First-principles data

compound  space group  system  theory  result
NaTi5Se8  C2/m  neutral vacant Se site (site 3 of 4), 28-site supercell, all Δμ = 0 relative to the elemental phases  r2SCAN  formation energy 3.54 eV
Cu3Ga3SiSe8  P-4  Ag substituting for Cu (site 2 of 2), 1 in 6  LDA  calculated widest gap near the Fermi level 0.701 eV; calculated gap between filled and empty levels 0.701 eV
MgScGa  F-43m  -  HSE06  calculated band gap 0.26 eV
KIrF6(11-20) surface  R-3m  d_slab = 11.4 Å  r2SCAN  largest spin moment on one atom 1.057 μB